Se3S2 in Cc by r²SCAN+rVV10 shifted to the HSE06 gap → long-wavelength limit of the optical refractive index n∞ 2.37, electronic contribution to the dielectric constant 5.61, index of refraction at 589 nm 2.67, birefringence Δn at long wavelengths 0.365, birefringence value (Δn) at λ = 589 nm 0.547, direct-transition absorption onset at α = 1 × 10⁴ cm⁻¹ 2.57 eV
C7H4O2SZn in C2/c by r²SCAN+rVV10 shifted to the HSE06 gap → long-wavelength limit of the optical refractive index n∞ 1.86, electronic contribution to the dielectric constant 3.46, index of refraction at 589 nm 1.92, birefringence Δn at long wavelengths 0.337, birefringence value (Δn) at λ = 589 nm 0.383, Abbe number 19
CoRhF6 in C2 by r²SCAN+U shifted to the HSE06 gap → long-wavelength limit of the optical refractive index n∞ 2.34, electronic contribution to the dielectric constant 5.48, birefringence Δn at long wavelengths 0.484, birefringence value (Δn) at λ = 589 nm 1.009, direct-transition absorption onset at α = 1 × 10⁴ cm⁻¹ 1.13 eV, computed absorption onset relative to the band gap 0.16 eV
TlBiCr2O8 in P-3 by r²SCAN shifted to the HSE06 gap → long-wavelength limit of the optical refractive index n∞ 2.21, electronic contribution to the dielectric constant 4.88, index of refraction at 589 nm 2.35, birefringence Δn at long wavelengths 0.008, birefringence value (Δn) at λ = 589 nm 0.027, Abbe number 9.9
Ba2CePtO6 in Fm-3m by r²SCAN shifted to the HSE06 gap → long-wavelength limit of the optical refractive index n∞ 2.28, electronic contribution to the dielectric constant 5.19, index of refraction at 589 nm 2.38, Abbe number 15, direct-transition absorption onset at α = 1 × 10⁴ cm⁻¹ 3.45 eV, computed absorption onset relative to the band gap 0.29 eV
In5P3S3 in Pmm2 by r²SCAN+rVV10 shifted to the HSE06 gap → long-wavelength limit of the optical refractive index n∞ 2.64, electronic contribution to the dielectric constant 6.96, index of refraction at 589 nm 2.96, birefringence Δn at long wavelengths 0.024, birefringence value (Δn) at λ = 589 nm 0.061, direct-transition absorption onset at α = 1 × 10⁴ cm⁻¹ 2.02 eV
C18H15Br2NO2 in Pc by r²SCAN+rVV10 shifted to the HSE06 gap → long-wavelength limit of the optical refractive index n∞ 1.83, electronic contribution to the dielectric constant 3.36, index of refraction at 589 nm 1.94, birefringence Δn at long wavelengths 0.192, birefringence value (Δn) at λ = 589 nm 0.285, Abbe number 7.6
RbCoRuCl6 in C2 by r²SCAN+U+rVV10 shifted to the HSE06 gap → long-wavelength limit of the optical refractive index n∞ 1.83, electronic contribution to the dielectric constant 3.35, index of refraction at 589 nm 1.92, birefringence Δn at long wavelengths 0.080, birefringence value (Δn) at λ = 589 nm 0.138, direct-transition absorption onset at α = 1 × 10⁴ cm⁻¹ 2.23 eV